triclinic AgGaP2S5Se (P1) by MACE-MPA-0+D3(BJ) (machine-learned potential) => volume 20.6 Å³/atom